{"formula": "Cl2 Cs2 F2 O2 W1", "sg": "No. 44", "xc": "r2SCAN", "magnetization M [μB/atom]": 0.00}
{"formula": "Ag1 Nb1 S2", "sg": "No. 160", "xc": "r2SCAN+rVV10", "magnetization M [μB/atom]": 0.00}